First-principles data

At the r2SCAN meta-GGA level, Hf4CrC5 (I4/m) shows a cell volume per atom of 12 Å³/atom.